Simulation summary

HfO2 [Pca21], N on O's site next to Sc on Hf's site, in its lowest form at each charge by DD-r2SCAN (remark: not checked against measurements) => transition level above valence band (+3/+2) 1.86 eV, pressure coefficient of the transition level's height above the valence band (+3/+2) -21 meV/GPa, pressure coefficient of the transition level's depth below the conduction band (+3/+2) 32 meV/GPa
reaction CO* → C* + O* on Al/Co-terminated CoAl(110) precovered with 6.6 O per nm², lateral cell area: 0.91 nm² by r2SCAN+rVV10//rev-vdW-DF2 (remark: the same calculation in rev-vdW-DF2 missed its lab check on clean surfaces' barriers; the energy of spin polarization is rev-vdW-DF2's; the program warned about an electronic state; the slab's lower magnetic state isn't used) => activation barrier from the adsorbed reactant 1.67 eV
NbC [Fm-3m], F trapped at a vacancy of C, F next to 6 Nb and 12 C, including the vacancy's formation, F taken from F2 gas, removed C referred to the pure element by RPBE on rescaled r2SCAN geometries (remark: not checked against measurements; the defect's cell may have distorted, which slightly raises its energy) => solution energy (without zero-point energy) -1.98 eV, solution energy (with zero-point energy from r2SCAN) -1.97 eV
HfH(NH$_2$)(a) → HfH(a) + NH$_2$(a), HfN(100), Hf/N termination by r2SCAN+rVV10//rev-vdW-DF2 (remark: the same calculation in rev-vdW-DF2 missed its lab check) => activation barrier from the adsorbed reactant 1.41 eV
gaseous SnH2(PMe3), name: dihydrido(trimethylphosphine)tin by binary-encounter-Bethe (BEB) theory on G0W0 levels//ωB97X-D3(BJ) (remark: not checked against measurements) => electron energy at the peak of the ionization cross section 60 eV
hafnon (HfSiO$_4$), substitutional Bi impurity at the Si site ($\mathrm{Bi_{Si}}$) by HSE (remark: a further charge may be stable; the carriers may be the host's own; a charge may not be stable; this method missed its lab check) => lowest stable charge -5 e
monoclinic (P21/c) Hf0.5Zr0.5O2 with Ta on 12.5% of the cation sites and N on 6.25% of the anion sites, stress-free, one quasi-random Hf14Zr14Ta4O60N4 cell by r2SCAN+rVV10 (remark: not checked against measurements) => mean optical permittivity 5.06
initially bare Al(111), then modified (added Cl: 7.3 per nm²), recoil ejection of AlCl from the surface, kick along the outward normal to the group fragment of 1 Al and 1 Cl as a whole with ligands that it shared with its neighbours, which has 8 Al-Al and 1 Cl-Al bonds to the surface and whose Al lies 5.72 Å below the highest atom, 0.83 nm² cell at 0 K, one trajectory after a recoil of 3.503 eV by r2SCAN molecular dynamics => greatest force pulling the fragment of 1 Al and 1 Cl back 1.27 eV/Å, rise of the fragment of 1 Al and 1 Cl at the greatest force 0.52 Å, angle of its flight from the normal (as the fragment of 1 Al and 1 Cl comes clear) 36 degrees, kinetic energy of its lateral motion (as the fragment of 1 Al and 1 Cl comes clear) 0.09 eV, kinetic energy of its rotation and vibration (as the fragment of 1 Al and 1 Cl comes clear) 0.18 eV, kinetic energy of the slab (as the fragment of 1 Al and 1 Cl comes clear) 0.35 eV
In$_2$O$_3$ (amorphous), O atom (neighbours In at 2.13 Å (which has 6 O), In at 2.19 Å (6 O), In at 2.25 Å (6 O), In at 2.28 Å (6 O)), defect-free, melt-quenched sample 7 by r²SCAN (remark: not checked against measurements; a learned potential made the glass) => initial-state O 1s binding-energy shift (relative to its element's mean in the defect-free film) -0.27 eV
amorphous In-Ga-O with In:Ga = 2:1, In atom (bonded to 6 O; 3.30 Å from the defect) at interstitial H (charge +1; as a hydroxyl; nearest metals In at 2.5 Å, In at 2.6 Å, In at 2.7 Å, In at 2.7 Å and Ga at 3.2 Å) by r²SCAN (remark: such values missed their lab check, which had only other elements; a learned potential made the glass; the sign means little, as η is near 1) => quadrupole coupling C_Q of ¹¹⁵In 214 MHz, field-gradient asymmetry η 0.92
amorphous 3:1:1 indium-gallium-zinc oxide, In atom (with a share of the trapped electrons; neighbours O at 2.09, 2.15 and 2.17 Å; nearest metal Zn at 2.60 Å; 4.52 Å from the defect) at interstitial H (charge -1; as a hydroxyl; nearest metals Zn at 2.4 Å, In at 2.6 Å, Ga at 2.6 Å, In at 2.7 Å and In at 2.9 Å) by r²SCAN (remark: such values missed their lab check, which had only other elements; a learned potential made the glass; metals trap two of the electrons, and in HSE06 such forms are almost never as stable as charge +1; includes a lasting rearrangement of the glass) => quadrupole coupling C_Q of ¹¹⁵In -275 MHz, field-gradient asymmetry η 0.73
3C-SiC (F-43m) with Zn on 6.25% of the C sites (3.0×10²¹ cm⁻³), periodic array of neutral dopants, at the undoped r2SCAN lattice, no spin-orbit coupling by TASK on r2SCAN geometries (remark: not checked against measurements; the valence band edge is ill-defined) => theoretical mean energy of the minority-spin Zn p level in the gap (above the valence band edge) 1.84 eV, theoretical bottom of the minority-spin Zn p level in the gap (above the valence band edge) 1.51 eV, theoretical top of the minority-spin Zn p level in the gap (above the valence band edge) 2.31 eV, filling of the minority-spin Zn p level in the gap 51 %, share on Zn of the minority-spin Zn p level in the gap 30 %
bare Ru(0001), C atom (bonded to H and 2 C, and to Ru of the surface; one of 4 alike) of intact adsorbed RuCp2, coverage 0.99 per nm² by r2SCAN on r2SCAN+rVV10 geometries (remark: partly dissociated, with a bond stretched by over 18%) => Bader charge of C (ground state) -0.15 e, Bader charge of C (with the core hole, counting its charge) -1.17 e, adsorbate's gain of Bader electrons with the core hole (which overstates the charge transfer) 0.89, range of the initial-state C 1s shifts over the like atoms (highest less lowest) 0.08 eV
α-cristobalite SiO2(101) with 4.9 single silanols per nm², band of the bend of OH bonded to Si (mixed with the Si-O stretch of OH bonded to Si; the lower in wavenumber of 2 such; 3 modes per cell) at the reacting site after the step Hf-O-H* + TiCl4 → Hf-O-TiCl3* + HCl (earlier: HfCl4 binds at O-H and loses Cl as HCl, then H2O replaces the grafted group's Cl with OH, releasing HCl (three times)), 1.6 nm² cell by rev-vdW-DF2 (remark: not checked against measurements; the product may have lower forms) => infrared intensity (per cell, field normal to the surface) 110 km/mol
SiF$_3$(ads) on Si-terminated t-WSi$_2$(112) with preadsorbed Si (14.5 nm⁻²), lateral cell area: 1.24 nm² by RPBE//rev-vdW-DF2 (remark: the same calculation in rev-vdW-DF2 missed its lab check on clean surfaces; an adsorbed state may be short-lived; the search may have missed a lower arrangement of the layer) => formation energy (against HF(g), SiH4(g) and H2(g)) -3.85 eV, change in adsorption energy from the clean surface (positive if weaker) 0.13 eV
(110) face of silicon whose topmost atoms each carry a single hydrogen atom, Cl atom (bonded to Si of the surface; one of 2 alike) of reacted Cl2 (split into 2 × Cl (on Si)), coverage = 0.80/nm2 by r2SCAN ΔSCF on r2SCAN+rVV10 geometries (remark: other products may be lower) => core-level Cl 2p3/2 binding energy (from the vacuum level of the adsorbate-free surface, calibrated to one measured line) 203.93 eV